Calculated properties

Within r2SCAN+rVV10, a slab model of the tetragonal HfO2 (112) surface (P42/nmc, free-standing, 8 cation layers) (indexed on a 3.6 × 3.6 × 5.2 Å cell, at +3% biaxial strain, bare) (remark: not checked against measurements) is found to have an energy of the equally strained crystal that it was cut from relative to the bulk monoclinic (P21/c) phase without strain of 176.0 meV per cation.